surface step MoBr$_4$* + Zn* → MoBr$_3$* + ZnBr* on an Mo(110) slab carrying 14.3 preadsorbed Zn atoms per nm², surface cell area 1.12 nm²
functional: rev-vdW-DF2
remark: the barrier may be too low, as DFT didn't follow the whole path; DFT didn't follow the whole path
Mo-Br distance in the transition state (breaking bond): 2.61 Å
Br-Zn distance in the transition state (forming bond): 2.93 Å
magnitude of the transition state's imaginary frequency (rigid slab): 17 cm-1
net Bader charge on the adsorbate in the transition state: -1.02 e
zero-point correction to the forward barrier: -0.01 eV

splitting of adsorbed MoO$_2$Br$_2$ into adsorbed MoO$_2$Br and one bromine adatom on the silicon-terminated (10-11) plane of hexagonal MoSi$_2$
functional: rev-vdW-DF2
Mo-Br distance in the transition state (breaking bond): 3.50 Å
magnitude of the transition state's imaginary frequency (rigid slab): 18 cm-1
net Bader charge on the adsorbate in the transition state: -2.24 e
zero-point correction to the forward barrier: -0.01 eV

the reaction MoO2Br* → MoO2* + Br* on Mo/N-terminated β-Mo2N(001)
functional: rev-vdW-DF2
remark: the barrier may be too low, as DFT didn't follow the whole path
Mo-Br distance in the transition state (breaking bond): 3.43 Å
magnitude of the transition state's imaginary frequency (rigid slab): 57 cm-1
net Bader charge on the adsorbate in the transition state: -1.27 e
zero-point correction to the forward barrier: -0.02 eV

surface reaction MoO$_2$Br$_2$* + Si* → MoO$_2$Br* + SiBr* on the Si-terminated Mo$_3$Si(110) surface
functional: rev-vdW-DF2
remark: the saddle has no imaginary mode on a rigid slab; the barrier may be too low, as DFT didn't follow the whole path
Mo-Br distance in the transition state (breaking bond): 4.40 Å
Br-Si distance in the transition state (forming bond): 2.31 Å
net Bader charge on the adsorbate in the transition state: -2.48 e
zero-point correction to the forward barrier: -0.01 eV